First-principles data

* wurtzite-phase Al0.67Sc0.33N (0001) layer between two grounded Ti-terminated TiN (111) contacts, 8 cation planes thick, ordered alloy with zigzag chains of the rarer cation, at +2% biaxial strain, rock-salt TiN strained to fit the film, abrupt single-domain model, at the interface that the polarization points away from: r2SCAN+rVV10 (remark: not checked against measurements) 2D density of Sc(film)···Ti(electrode) close contacts 13.9 per nm², minimum Sc(film)–Ti(electrode) interatomic distance d_min 2.67 Å, average Sc(film)–Ti(electrode) contact distance 3.18 Å
* short-circuited TiB2(0001)/Al0.67Sc0.33N(0001)/TiB2(0001) capacitor with a wurtzite film and B-terminated electrodes, 8 cation planes thick, ordered alloy with zigzag chains of the rarer cation, AlB2-type TiB2 strained to fit the film, abrupt single-domain model, at the interface that the polarization points toward: r2SCAN+rVV10 (remark: not checked against measurements; the electrode is strained by up to 6.8%; an electrode reconstructed) 2D density of Sc(film)···Ti(electrode) close contacts 3.6 per nm², minimum Sc(film)–Ti(electrode) interatomic distance d_min 3.73 Å, average Sc(film)–Ti(electrode) contact distance 3.73 Å